DFT results

r2SCAN run on Ge4S6TeSe, nanosheet (remark: doubtful) finished: energy of mixing from Ge2S3Se and Ge2S3Te as such sheets = 1.931 meV/atom